orthorhombic HfZr2TiN4 (Pmm2), +2% biaxial strain in the (001) plane, other dimensions held; DFT (PBE) (remark: doubtful: the k-mesh, or the interpolation on it, may be too coarse); DOS near EF (about ±0.2 eV) 0.316 states/eV per atom